compound; symmetry; method; average LO phonon energy [meV]
AgScCr2O8; I-4m2; r²SCAN; 48
Zn2SeS; R3m; r²SCAN; 36
orthorhombic CaMg3O4; Pmmm; r²SCAN; 73
cryolite-type Na3ScCl6; -; r²SCAN; 27
monoclinic magnesium chromate(VI); C2/m; r²SCAN; 67
rhombohedral ScInS2; R-3m; r²SCAN; 25
orthorhombic Y2GaSbO7; Imma; r²SCAN; 61
rhombohedral Sb2TeSe2; R-3m; r2SCAN+rVV10 and r2SCAN; 18
rhombohedral ZnInAsTe; R3m; r2SCAN+rVV10 and r2SCAN; 26
tarapacaite (dipotassium chromate); -; r²SCAN; 31
tetragonal ordered Sr0.5Ca0.5O; I4_1/amd; r²SCAN; 60
trigonal Y6MgSi2S14; P3; r²SCAN; 36
NaMgSb; P4/nmm; r2SCAN+rVV10 and r2SCAN; 22
tetragonal Al2TeS4; I4/m; r²SCAN; 34
hexagonal CsNdS2; P6_3/mmc; r2SCAN+rVV10 and r2SCAN; 33
LaBiCu2O2Se2; P4mm; r²SCAN; 27